{"formula": "amorphous 1:3:2 indium-gallium-zinc oxide", "case": "O atom (bonded to 2 Ga; to 1 In and 2 Ga without the defect; 2.54 Å from the defect) at interstitial H (charge -1; as a hydroxyl; nearest metals Ga at 2.4 Å, Ga at 2.4 Å, In at 2.6 Å, In at 2.6 Å and Ga at 3.0 Å)", "xc": "DFT (r2SCAN)", "remark": "not checked against measurements; a learned potential made the glass; it may ionize in a larger cell; metals trap two of the electrons, and in HSE06 such forms are almost never as stable as charge +1; without the cell's charged background, about 0.2 eV higher per unit of positive charge; with the core hole its sign may differ", "initial-state O 1s core-level shift (CLS) from the mean O binding energy in the defect-free film [eV]": -0.74, "initial-state O 1s core-level binding energy shift relative to the same atom in the defect-free structure [eV]": -0.71}
{"formula": "amorphous 2:3:1 indium-gallium-zinc oxide", "case": "O atom (bonded to 2 Ga and 2 Zn; 2.73 Å from the defect) at interstitial H (charge -1; as H on metal; nearest metals Zn at 1.6 Å, Ga at 2.6 Å, Ga at 2.7 Å, Ga at 3.1 Å and Ga at 3.1 Å)", "xc": "DFT (r2SCAN)", "remark": "not checked against measurements; a learned potential made the glass; usually not the lowest form at this charge; without the cell's charged background, about 0.2 eV higher per unit of positive charge; with the core hole its sign may differ", "initial-state O 1s core-level shift (CLS) from the mean O binding energy in the defect-free film [eV]": -0.23, "initial-state O 1s core-level binding energy shift relative to the same atom in the defect-free structure [eV]": -0.10}
{"formula": "amorphous ternary oxide containing indium and gallium in a mole ratio of 3 to 1", "case": "O atom (bonded to 2 In and 1 Ga; 3.50 Å from the defect) at an O vacancy holding one H (charge -1; as H on metal; the missing O was bonded to 3 In and 1 Ga; nearest metals Ga at 1.3 Å, In at 1.7 Å, In at 2.6 Å, In at 2.6 Å and In at 3.7 Å)", "xc": "DFT (r2SCAN)", "remark": "not checked against measurements; a learned potential made the glass; metals trap two of the electrons, and in HSE06 such forms are almost never as stable as charge +1; without the cell's charged background, about 0.2 eV higher per unit of positive charge; with the core hole its sign may differ", "initial-state O 1s core-level shift (CLS) from the mean O binding energy in the defect-free film [eV]": -0.94, "initial-state O 1s core-level binding energy shift relative to the same atom in the defect-free structure [eV]": -0.26}
{"formula": "amorphous InGaZnO4 (cooled at 3 K/ps)", "case": "O atom (bonded to 1 In and 2 Ga; 3.52 Å from the defect) at an O vacancy holding one H (charge -1; as H on metal; the missing O was bonded to 2 In and 1 Zn; nearest metals Zn at 1.4 Å, Ga at 1.5 Å, In at 2.4 Å, Zn at 2.9 Å and Zn at 3.5 Å)", "xc": "DFT (r2SCAN)", "remark": "not checked against measurements; a learned potential made the glass; metals trap two of the electrons, and in HSE06 such forms are almost never as stable as charge +1; without the cell's charged background, about 0.2 eV higher per unit of positive charge; with the core hole its sign may differ", "initial-state O 1s core-level shift (CLS) from the mean O binding energy in the defect-free film [eV]": -0.21, "initial-state O 1s core-level binding energy shift relative to the same atom in the defect-free structure [eV]": 0.02}
{"formula": "Ga₂O₃ with an amorphous structure", "case": "O atom (bonded to 3 Ga; to 4 Ga without the defect; 1.96 Å from the defect) at an O vacancy (charge +2; the missing O was bonded to 3 Ga; nearest metals Ga at 1.9 Å, Ga at 2.1 Å, Ga at 2.3 Å, Ga at 3.0 Å and Ga at 3.1 Å)", "xc": "DFT (r2SCAN)", "remark": "not checked against measurements; a learned potential made the glass; includes a lasting rearrangement of the glass; without the cell's charged background, about 0.2 eV higher per unit of positive charge; with the core hole its sign may differ", "initial-state O 1s core-level shift (CLS) from the mean O binding energy in the defect-free film [eV]": 0.07, "initial-state O 1s core-level binding energy shift relative to the same atom in the defect-free structure [eV]": -0.15}
{"formula": "amorphous 4:1:1 indium-gallium-zinc oxide", "case": "O atom (bonded to 4 In; 3.11 Å from the defect) at interstitial H (charge -1; as a hydroxyl; nearest metals Ga at 2.4 Å, In at 2.6 Å, In at 2.7 Å, In at 2.8 Å and In at 3.2 Å)", "xc": "DFT (r2SCAN)", "remark": "not checked against measurements; a learned potential made the glass; metals trap two of the electrons, and in HSE06 such forms are almost never as stable as charge +1; includes a lasting rearrangement of the glass; without the cell's charged background, about 0.2 eV higher per unit of positive charge; with the core hole its sign may differ", "initial-state O 1s core-level shift (CLS) from the mean O binding energy in the defect-free film [eV]": -0.32, "initial-state O 1s core-level binding energy shift relative to the same atom in the defect-free structure [eV]": -0.06}
{"formula": "amorphous In-Ga-Zn oxide (In:Ga:Zn = 2:1:3)", "case": "O atom (bonded to 1 In, 1 Ga and 1 Zn; 3.29 Å from the defect) at an O vacancy holding one H (charge -1; as H on metal; the missing O was bonded to 2 In, 1 Ga and 1 Zn; nearest metals In at 2.1 Å, Zn at 2.1 Å, Ga at 2.1 Å, In at 2.2 Å and Zn at 3.3 Å)", "xc": "DFT (r2SCAN)", "remark": "not checked against measurements; a learned potential made the glass; metals trap two of the electrons, and in HSE06 such forms are almost never as stable as charge +1; includes a lasting rearrangement of the glass; without the cell's charged background, about 0.2 eV higher per unit of positive charge; with the core hole its sign may differ", "initial-state O 1s core-level shift (CLS) from the mean O binding energy in the defect-free film [eV]": -0.20, "initial-state O 1s core-level binding energy shift relative to the same atom in the defect-free structure [eV]": 0.03}
{"formula": "amorphous 10:1:1 indium-gallium-zinc oxide", "case": "O atom (bonded to 4 In; 3.06 Å from the defect) at interstitial H (charge -1; as H on metal; nearest metals In at 1.8 Å, In at 1.8 Å, In at 3.2 Å, In at 3.3 Å and In at 3.5 Å)", "xc": "DFT (r2SCAN)", "remark": "not checked against measurements; a learned potential made the glass; usually not the lowest form at this charge; includes a lasting rearrangement of the glass; without the cell's charged background, about 0.2 eV higher per unit of positive charge; with the core hole its sign may differ", "initial-state O 1s core-level shift (CLS) from the mean O binding energy in the defect-free film [eV]": 0.03, "initial-state O 1s core-level binding energy shift relative to the same atom in the defect-free structure [eV]": -0.03}
{"formula": "amorphous 3:1:1 indium-gallium-zinc oxide", "case": "O atom (bonded to 2 In, 1 Ga and 1 Zn; 3.11 Å from the defect) at an O vacancy holding one H (charge -1; as H on metal; the missing O was bonded to 2 In and 2 Zn; nearest metals Zn at 2.0 Å, In at 2.3 Å, In at 2.4 Å, Ga at 2.5 Å and Zn at 2.6 Å)", "xc": "DFT (r2SCAN)", "remark": "not checked against measurements; a learned potential made the glass; it may ionize in a larger cell; metals trap two of the electrons, and in HSE06 such forms are almost never as stable as charge +1; without the cell's charged background, about 0.2 eV higher per unit of positive charge; with the core hole its sign may differ", "initial-state O 1s core-level shift (CLS) from the mean O binding energy in the defect-free film [eV]": 0.26, "initial-state O 1s core-level binding energy shift relative to the same atom in the defect-free structure [eV]": 0.05}
{"formula": "amorphous In-Zn oxide (In:Zn = 1:1)", "case": "O atom (bonded to 3 In and 1 Zn; 3.78 Å from the defect) at interstitial H (charge -1; as H on metal; nearest metals In at 1.8 Å, In at 2.0 Å, In at 2.9 Å, In at 2.9 Å and In at 3.0 Å)", "xc": "DFT (r2SCAN)", "remark": "not checked against measurements; a learned potential made the glass; usually not the lowest form at this charge; without the cell's charged background, about 0.2 eV higher per unit of positive charge; with the core hole its sign may differ", "initial-state O 1s core-level shift (CLS) from the mean O binding energy in the defect-free film [eV]": -0.42, "initial-state O 1s core-level binding energy shift relative to the same atom in the defect-free structure [eV]": -0.24}
{"formula": "amorphous 1:2:1 indium-gallium-zinc oxide", "case": "O atom (bonded to 2 In and 2 Ga; to 2 In and 1 Ga without the defect; 3.05 Å from the defect) at an O vacancy holding two H (charge +2; as one H on metal and a hydroxyl; the missing O was bonded to 2 In, 1 Ga and 1 Zn; nearest metals Zn at 2.0 Å, Ga at 2.1 Å, In at 2.5 Å, In at 2.9 Å and Ga at 3.2 Å)", "xc": "DFT (r2SCAN)", "remark": "not checked against measurements; a learned potential made the glass; without the cell's charged background, about 0.2 eV higher per unit of positive charge; with the core hole its sign may differ", "initial-state O 1s core-level shift (CLS) from the mean O binding energy in the defect-free film [eV]": 0.12, "initial-state O 1s core-level binding energy shift relative to the same atom in the defect-free structure [eV]": 0.51}
{"formula": "amorphous In-Ga-Zn oxide (In:Ga:Zn = 5:1:6)", "case": "O atom (bonded to 1 In, 1 Ga and 2 Zn; 2.72 Å from the defect) at interstitial H (charge +1; as a hydroxyl; nearest metals Zn at 2.2 Å, Zn at 2.3 Å, Zn at 2.4 Å, In at 2.8 Å and In at 2.9 Å)", "xc": "DFT (r2SCAN)", "remark": "not checked against measurements; a learned potential made the glass; without the cell's charged background, about 0.2 eV higher per unit of positive charge; with the core hole its sign may differ", "initial-state O 1s core-level shift (CLS) from the mean O binding energy in the defect-free film [eV]": 0.77, "initial-state O 1s core-level binding energy shift relative to the same atom in the defect-free structure [eV]": 0.57}
{"formula": "amorphous 3:1:2 indium-gallium-zinc oxide", "case": "O atom (neighbours Zn at 1.95 Å (which has 4 O), In at 2.04 Å (5 O), In at 2.08 Å (5 O); 3.53 Å from the defect) at an O vacancy holding one H (charge -1; as H on metal; the missing O was bonded to 1 In, 1 Ga and 2 Zn; nearest metals Zn at 1.9 Å, Ga at 1.9 Å, Zn at 2.4 Å, In at 3.2 Å and Ga at 3.4 Å)", "xc": "DFT (r2SCAN)", "remark": "not checked against measurements; a learned potential made the glass; it may ionize in a larger cell; metals trap two of the electrons, and in HSE06 such forms are almost never as stable as charge +1; without the cell's charged background, about 0.2 eV higher per unit of positive charge; with the core hole its sign may differ", "initial-state O 1s core-level shift (CLS) from the mean O binding energy in the defect-free film [eV]": -0.54, "initial-state O 1s core-level binding energy shift relative to the same atom in the defect-free structure [eV]": -0.75}
{"formula": "amorphous ternary oxide containing gallium and zinc in a mole ratio of 1 to 5", "case": "O atom (bonded to 1 Ga and 3 Zn; 3.68 Å from the defect) at interstitial H (charge -1; as a hydroxyl; nearest metals Zn at 2.5 Å, Zn at 2.6 Å, Zn at 2.7 Å, Zn at 3.0 Å and Zn at 3.0 Å)", "xc": "DFT (r2SCAN)", "remark": "not checked against measurements; a learned potential made the glass; it may ionize in a larger cell; metals trap two of the electrons, and in HSE06 such forms are almost never as stable as charge +1; without the cell's charged background, about 0.2 eV higher per unit of positive charge; with the core hole its sign may differ", "initial-state O 1s core-level shift (CLS) from the mean O binding energy in the defect-free film [eV]": 0.24, "initial-state O 1s core-level binding energy shift relative to the same atom in the defect-free structure [eV]": -0.14}
{"formula": "amorphous ternary oxide containing indium and zinc in a mole ratio of 1 to 2", "case": "O vacancy holding one H (charge +1)", "xc": "DFT (r2SCAN)", "remark": "not checked against measurements; a learned potential made the glass; without the cell's charged background, about 0.2 eV higher per unit of positive charge; with the core hole its sign may differ; some sites include a lasting rearrangement of the glass", "initial-state O 1s core-level shift (CLS) in binding energy versus the same atoms in the pristine host, averaged first over O within a 4 Å radius of the defect and then over 6 defect sites [eV]": 0.10, "O 1s core-level shift ΔE_B in the initial-state approximation, averaged over all O within 4 Å of the defect and referenced to those atoms without the defect (lowest value among 6 sites) [eV]": -0.08, "highest of 6 per-site averages of the initial-state O 1s XPS binding energy shift for oxygen within 4 Å of the defect, with respect to the same atoms in its absence [eV]": 0.21}
{"formula": "amorphous In-Zn oxide (In:Zn = 1:3)", "case": "O atom (bonded to 4 Zn; 2.93 Å from the defect) at interstitial H (charge -1; as H on metal; nearest metals Zn at 1.7 Å, Zn at 1.7 Å, Zn at 2.5 Å, Zn at 2.7 Å and Zn at 2.8 Å)", "xc": "DFT (r2SCAN)", "remark": "not checked against measurements; a learned potential made the glass; usually not the lowest form at this charge; without the cell's charged background, about 0.2 eV higher per unit of positive charge; with the core hole its sign may differ", "initial-state O 1s core-level shift (CLS) from the mean O binding energy in the defect-free film [eV]": -0.04, "initial-state O 1s core-level binding energy shift relative to the same atom in the defect-free structure [eV]": -0.01}
{"formula": "amorphous In-Ga-Zn oxide (In:Ga:Zn = 1:3:6)", "case": "O atom (neighbours Ga at 1.89 Å (which has 4 O), Ga at 1.91 Å (4 O), Zn at 2.06 Å (5 O), Zn at 2.11 Å (4 O)), defect-free, quenched sample 1", "xc": "DFT (r2SCAN)", "remark": "not checked against measurements; a learned potential made the glass", "initial-state O 1s core-level shift (CLS) from the mean O binding energy in the defect-free film [eV]": 0.48}
{"formula": "amorphous ternary oxide containing indium and gallium in a mole ratio of 1 to 5", "case": "O atom (bonded to 1 In and 2 Ga; 2.53 Å from the defect) at an O vacancy (charge 0; the missing O was bonded to 3 Ga; nearest metals Ga at 1.4 Å, Ga at 1.5 Å, Ga at 2.3 Å, Ga at 2.7 Å and Ga at 3.4 Å)", "xc": "DFT (r2SCAN)", "remark": "not checked against measurements; a learned potential made the glass; includes a lasting rearrangement of the glass; with the core hole its sign may differ", "initial-state O 1s core-level shift (CLS) from the mean O binding energy in the defect-free film [eV]": -0.57, "initial-state O 1s core-level binding energy shift relative to the same atom in the defect-free structure [eV]": 0.29}
{"formula": "amorphous 4:2:3 indium-gallium-zinc oxide", "case": "O atom (bonded to 2 In and 1 Ga; 3.11 Å from the defect) at an O vacancy holding two H (charge +2; as one H on metal and a hydroxyl; the missing O was bonded to 2 In and 2 Ga; nearest metals Ga at 1.8 Å, Ga at 2.2 Å, In at 2.4 Å, In at 2.5 Å and Zn at 3.5 Å)", "xc": "DFT (r2SCAN)", "remark": "not checked against measurements; a learned potential made the glass; without the cell's charged background, about 0.2 eV higher per unit of positive charge; with the core hole its sign may differ", "initial-state O 1s core-level shift (CLS) from the mean O binding energy in the defect-free film [eV]": 0.26, "initial-state O 1s core-level binding energy shift relative to the same atom in the defect-free structure [eV]": -0.04}
{"formula": "amorphous 1:1:4 indium-gallium-zinc oxide", "case": "O atom (bonded to 2 In and 2 Zn; 2.80 Å from the defect) at an O vacancy (charge 0; the missing O was bonded to 1 Ga and 2 Zn; nearest metals Zn at 1.5 Å, Ga at 1.6 Å, Zn at 1.8 Å, Zn at 3.4 Å and In at 3.6 Å)", "xc": "DFT (r2SCAN)", "remark": "not checked against measurements; a learned potential made the glass; with the core hole its sign may differ", "initial-state O 1s core-level shift (CLS) from the mean O binding energy in the defect-free film [eV]": 0.21, "initial-state O 1s core-level binding energy shift relative to the same atom in the defect-free structure [eV]": 0.10}
{"formula": "amorphous 1:1:2 indium-gallium-zinc oxide", "case": "O atom (bonded to 1 In and 3 Zn; 2.74 Å from the defect) at interstitial H (charge +1; as a hydroxyl; nearest metals Zn at 2.5 Å, Zn at 2.6 Å, Zn at 2.6 Å, Zn at 2.9 Å and Zn at 3.0 Å)", "xc": "DFT (r2SCAN)", "remark": "not checked against measurements; a learned potential made the glass; includes a lasting rearrangement of the glass; without the cell's charged background, about 0.2 eV higher per unit of positive charge; with the core hole its sign may differ", "initial-state O 1s core-level shift (CLS) from the mean O binding energy in the defect-free film [eV]": -0.22, "initial-state O 1s core-level binding energy shift relative to the same atom in the defect-free structure [eV]": 0.15}
{"formula": "amorphous In-Ga-Zn oxide (In:Ga:Zn = 2:1:2)", "case": "O atom (bonded to 1 In and 2 Ga; to 2 In and 2 Ga without the defect; 3.32 Å from the defect) at an O vacancy (charge +2; the missing O was bonded to 2 In, 1 Ga and 1 Zn; nearest metals Zn at 1.9 Å, Ga at 2.0 Å, In at 2.4 Å, In at 2.6 Å and Ga at 3.3 Å)", "xc": "DFT (r2SCAN)", "remark": "not checked against measurements; a learned potential made the glass; without the cell's charged background, about 0.2 eV higher per unit of positive charge; with the core hole its sign may differ", "initial-state O 1s core-level shift (CLS) from the mean O binding energy in the defect-free film [eV]": 0.00, "initial-state O 1s core-level binding energy shift relative to the same atom in the defect-free structure [eV]": -0.11}
{"formula": "amorphous 2:1:1 indium-gallium-zinc oxide", "case": "O atom (bonded to 1 In and 2 Ga; 3.56 Å from the defect) at an O vacancy (charge 0; the missing O was bonded to 3 In and 1 Ga; nearest metals In at 1.5 Å, In at 1.9 Å, Ga at 2.4 Å, In at 2.8 Å and Zn at 3.2 Å)", "xc": "DFT (r2SCAN)", "remark": "not checked against measurements; a learned potential made the glass; includes a lasting rearrangement of the glass; with the core hole its sign may differ", "initial-state O 1s core-level shift (CLS) from the mean O binding energy in the defect-free film [eV]": 0.09, "initial-state O 1s core-level binding energy shift relative to the same atom in the defect-free structure [eV]": 0.10}
{"formula": "amorphous In-Ga oxide (In:Ga = 1:2)", "case": "O atom (bonded to 1 In and 2 Ga; 3.17 Å from the defect) at an O vacancy holding two H (charge +2; as one H on metal and a hydroxyl; the missing O was bonded to 1 In and 2 Ga; nearest metals Ga at 1.8 Å, In at 2.1 Å, Ga at 2.2 Å, In at 3.3 Å and Ga at 3.6 Å)", "xc": "DFT (r2SCAN)", "remark": "not checked against measurements; a learned potential made the glass; the structure isn't a minimum in HSE06; without the cell's charged background, about 0.2 eV higher per unit of positive charge; with the core hole its sign may differ", "initial-state O 1s core-level shift (CLS) from the mean O binding energy in the defect-free film [eV]": -0.40, "initial-state O 1s core-level binding energy shift relative to the same atom in the defect-free structure [eV]": 0.12}
{"formula": "amorphous ternary oxide containing indium and zinc in a mole ratio of 2 to 1", "case": "O atom (bonded to 2 In and 1 Zn; 3.08 Å from the defect) at an O vacancy (charge 0; the missing O was bonded to 3 In; nearest metals In at 1.6 Å, In at 2.0 Å, In at 2.3 Å, In at 3.6 Å and In at 3.6 Å)", "xc": "DFT (r2SCAN)", "remark": "not checked against measurements; a learned potential made the glass; it may ionize in a larger cell; with the core hole its sign may differ", "initial-state O 1s core-level shift (CLS) from the mean O binding energy in the defect-free film [eV]": 0.23, "initial-state O 1s core-level binding energy shift relative to the same atom in the defect-free structure [eV]": 0.12}
{"formula": "amorphous ternary oxide containing indium and gallium in a mole ratio of 1 to 1", "case": "O atom (bonded to 3 In and 1 Ga; 3.90 Å from the defect) at interstitial H (charge -1; as a hydroxyl; nearest metals Ga at 2.4 Å, Ga at 2.5 Å, In at 2.7 Å, In at 2.7 Å and Ga at 2.7 Å)", "xc": "DFT (r2SCAN)", "remark": "not checked against measurements; a learned potential made the glass; metals trap two of the electrons, and in HSE06 such forms are almost never as stable as charge +1; includes a lasting rearrangement of the glass; without the cell's charged background, about 0.2 eV higher per unit of positive charge; with the core hole its sign may differ", "initial-state O 1s core-level shift (CLS) from the mean O binding energy in the defect-free film [eV]": 0.14, "initial-state O 1s core-level binding energy shift relative to the same atom in the defect-free structure [eV]": 0.13}